DFT results

| formula | case | theory | remark | O 1s binding energy (referenced to the vacuum level of the adsorbate-free surface, calibrated to one measured line) [eV] | XPS chemical shift of O 1s from the substrate component [eV] |
|---|---|---|---|---|---|
| clean (001)-oriented monoclinic HfO2 surface | surface O atom (bonded to Hf, and to N of the adsorbate; 0.4 Å above the adsorbate-free surface's top heavy atom; one of 2 alike) beside reacted NF3 (split into N (on O) and 3 × F (on Hf)), coverage 0.95 per nm² | HSE06 ΔSCF on r2SCAN+rVV10 geometries | its lab check passed, but had no case like this; the surface is metastable, as it has a lower form; other products may be lower; less sure, as electrons probably drifted into a level that the hole pulls down | 538.65 | 2.60 |